Simulation summary

When RhAl (CsCl prototype), Σ3 (112)[1-10] symmetric tilt grain boundary, W on Al site (one solute per 0.87 nm² of boundary area) is calculated with RPBE (remark: not checked against measurements), the solute-induced change in the work of separation per solute atom in the Rice-Wang model, lowest-energy site on either fracture surface (negative = embrittling) is -0.45 eV.
We ran RPBE on sigma-5 (210)[001] symmetric tilt grain boundary in fcc Rh with Co impurity (one solute per 0.81 nm² of boundary area) (remark: only its sign in r2SCAN was checked against measurements) and found that its change in ideal work of separation per segregant atom, Rice-Wang thermodynamic model, segregant remaining at its as-fractured site (negative if embrittling) is 0.24 eV.
When Ni solute atom at the [1-10]-axis Σ3 symmetric tilt CSL boundary on the (111) plane of bcc Mo (one solute per 0.69 nm² of boundary area) is calculated with r2SCAN meta-GGA (remark: only its sign was checked against measurements), the change in ideal work of separation per segregant atom, Rice-Wang thermodynamic model, segregant remaining at its as-fractured site (negative if embrittling) is 0.41 eV and the Δ(2γ_int), solute left at its as-cleaved site is 0.10 J/m^2.
When Cl substituting for Si at the (101) twin boundary in MnP-type NiSi (one solute atom per 1.01 nm²) is calculated with DFT (PBEsol) (remark: not checked against measurements; the fracture surfaces are metastable), the solute-induced change in the work of separation per solute atom in the Rice-Wang model, lowest-energy site on either fracture surface (negative = embrittling) is -3.24 eV.